Computed values

When CH3OH adsorbed on Ru(0001) precovered with 1.3 dmbd per nm² (1.59 nm² cell, dmbd: 2,3-dimethylbutadiene) is calculated with rev-vdW-DF2, the minimum bond length from adsorbed-species oxygen to surface ruthenium is 2.29 angstrom, the intramolecular C–H bond length of the adsorbed species is 1.10 angstrom, the intramolecular C–O bond length of the adsorbed species is 1.45 angstrom and the intramolecular O–H bond length of the adsorbed species is 0.98 angstrom.